Computed values

1. orthorhombic GaSn15O32 (Fmmm, #69): B3LYP (remark: the magnetic order is undecided) net magnetic moment 0.02 μB per atom
2. tetragonal CaZrSb (I4/mmm, #139): r2SCAN net magnetic moment 0.00 μB per atom
3. orthorhombic ruthenium tetraboride (RuB4) (Pnnm, #58): r2SCAN+rVV10 net magnetic moment 0.00 μB per atom
4. Y3Co2Al9 (Immm): r2SCAN net magnetic moment 0.00 μB per atom
5. rhombohedral strontium orthovanadate (Sr3V2O8) (R-3, #148): r2SCAN net magnetic moment 0.00 μB per atom
6. cubic Sr8Al12O24TeSe (P-43m, #215): HSE06 net magnetic moment 0.00 μB per atom
7. orthorhombic TaRhTe4 (Pmn2_1, #31): r2SCAN+D4 net magnetic moment 0.00 μB per atom
8. orthorhombic V3Sn (Cmcm, #63): r2SCAN net magnetic moment 0.00 μB per atom
9. Ag8FeSb7S8 (Cm): r2SCANh net magnetic moment 0.12 μB per atom
10. tetragonal CuInGeS4 (I-4, #82): r2SCAN+rVV10 net magnetic moment 0.00 μB per atom
11. tetragonal Ta3Nb2 (I4/mmm, #139): optB86b-vdW net magnetic moment 0.00 μB per atom
12. orthorhombic Sn4Se3S (Pmn2_1, #31): HSE06 net magnetic moment 0.00 μB per atom